Crystal, Space group, Case, Functional, Remark, Result
wz-AlN, -, "stress-free, single domain", DFT-LDA, -, "piezoelectric tensor component e33 1.64 C/m²; piezoelectric tensor component e31 -0.67 C/m²; piezoelectric tensor component e15 -0.36 C/m²; e31,eff of a substrate-clamped thin film -1.16 C/m²"
amorphous In-Zn oxide (In:Zn = 1:5), -, "O atom (neighbours Zn at 1.99 Å (which has 3 O), Zn at 2.12 Å (5 O), Zn at 2.15 Å (4 O), Zn at 2.21 Å (4 O), In at 2.25 Å (6 O); 2.54 Å from the defect) at an O vacancy (charge +1; the missing O was bonded to 4 Zn; nearest metals Zn at 1.8 Å, Zn at 1.9 Å, Zn at 2.0 Å, Zn at 2.5 Å and Zn at 3.2 Å)", r²SCAN, a learned potential made the glass; this form is never the stable one in HSE06, atomic s spin population ρ_s in the PAW sphere 0.003 electrons; p-projected spin density integrated over the atomic PAW sphere 0.036 electrons
"Si dangling bond with mixed back-bonding (two O, one Si) near SiO2-covered Si(111)", -, "1.4 Å into the amorphous SiO2 from interface 1, total charge 0, reaction: Si• + NH3 → Si-NH2 + H", LC-ωPBE, "one path at one site in one model; the released atom ends up bonded, not free; an end point may not be fully relaxed; more than one step, with one saddle converged; not checked against measurements", "E_a,fwd 0.21 eV"
inward migration of nitrogen at the Al/Sc-terminated (111) surface of Al3Sc, -, "nitrogen at 1.1 atoms per nm², moving from its lowest energy minimum at depths up to 2.15 Å to its lowest at depths of 2.15 to 4.3 Å", r2SCAN+rVV10 on rescaled rev-vdW-DF2 geometries, not checked against measurements, "energy barrier for the entire pathway, neglecting zero-point vibrational energy 1.46 eV"
"P21/c HfO2 co-doped with 6.25% La and 6.25% Al on the cation sublattice, charge-compensated by vacancies on 3.12% of O sites", -, "unstressed, disorder represented by a single Hf28La2Al2O62 quasirandom cell", r2SCAN+rVV10, not checked against measurements, average ion-clamped dielectric constant ε_∞ 4.48
ligand substitution in water (C2O4²⁻ + [Co(H2O)6]³⁺ ⇌ [Co(C2O4)(H2O)4]⁺ + 2 H2O), -, "ligand, in any protonation state: oxalate", ωB97M-V/SMD//B3LYP-D4 with 12 explicit outer waters, this method missed its lab check; the method's mean absolute error on like measurements is 1.8 log units, log₁₀ K_bind (25 °C) 14.0; standard Gibbs energy of reaction (Δ_rG°) at 25 °C -80.0 kJ/mol
near-interfacial H_i defect in an a-HfO2/a-SiO2 stack, -, "2.3 Å deep in the amorphous SiO2 measured from interface #2, number of bonds: 1 to O for charge +1 e, 1 to Si for charge -1 e", HSE, one site in one model, "net spin moment of the cell at charge -1 0.00 μ_B; shortest bond length of the H atom, to Si, charge state -1 1.455 Å; q_IAO(H), charge state -1 -0.18 e"
hydrogen adatom on free-standing single-layer 1T-ZrSe2, -, -, HSE, depends on the cell's size; not checked against measurements, E^f[D^0] with H2(g) as the reservoir 1.02 eV
the aqueous cleavage of the Nb-O bond of NbO(OH)2-ONbO(OH)2 (a cluster model of Nb2O5) by HCl, -, "3 further explicit waters, etchant at 1 mol/L, its parts already together, a path on which the metal first binds the new group", LC-ωPBE-D3(BJ)/SMD//B3LYP-D4, "this method missed its lab check; the change with temperature is unreliable; the metal has fewer neighbors than in many solids, so may react far more easily than its film; the metal may hold too few waters; ωB97M-V's barriers on metals are below measured ones; forms with a further bridge, which can be much lower, were left out", "log₁₀(k_TST/s⁻¹) per bond (80 °C, [preassociated etchant] = 1 M) 4.6"
gaseous Ru(CO)4(NH3), -, -, PBE0-D3(BJ), -, μ 5.40 D; HOMO level -6.28 eV; theoretical E_LUMO − E_HOMO 4.47 eV; zero-point vibrational energy 190.1 kJ/mol; standard molar entropy at 298 K 450 J/(mol K); harmonic wavenumber of the strongest infrared band 2054 cm-1
Mo(N(CH3)2)(NH3) adsorbed on Mo/N-terminated β-Mo2N(001), -, -, rev-vdW-DF2, this method missed its lab check, "formation energy relative to Mo(s), CH4(g), NH3(g) and H2(g) 0.94 eV"
interstitial Na in amorphous Zn2SiO4, -, "+1 charge state, average over supercells", PBEsol on r2SCAN geometries, "not checked against measurements; a learned potential made the glass; may be too low, as a lower state was found", barrier for 10 Å migration out of its deepest site 1.82 eV
Si(CH3)3Cl(ads) on clean Rh(111), -, "adsorbed as the whole molecule, 1.01 per square nanometre", rev-vdW-DF2, "the same calculation in r2SCAN+rVV10 missed its lab check; at best metastable, as a reacted form is lower in r2SCAN+rVV10", binding energy to the surface (negative if bound) -0.70 eV
zincblende InAs, F-43m, "indium-site lithium, defect charge -2, concentration 1e20 cm⁻³, carrier-phonon scattering not included", r2SCAN + T-matrix and Boltzmann transport, this method missed its lab check on dopants that give free carriers; the defect's scattering is probably a little low; the change in the bonds probably reaches beyond the atoms calculated; the host's gap nearly or wholly closes in this functional, phonon thermal conductivity at room temperature with defect-induced force-constant changes but no mass difference 13.0 W/m-K
reaction MoSCl(g) + e⁻ → MoCl⁺(g) + S(g) + 2e⁻, -, -, PBE0-D3(BJ)//ωB97X-D3(BJ), not checked against measurements, thermodynamic energy threshold E_thr at 0 K 12.45 eV
HfO2/SiO2 on Si(110), -, "Si dangling bond (backed by three Si, a centre of the Pb family) near the interface, 0.8 Å into the Si from interface 1, the upper (110) face of Si against SiO2", TASK, one site in one model; the same calculation in HSE06 failed its lab check, effective correlation energy U_eff at charge state 0 0.80 eV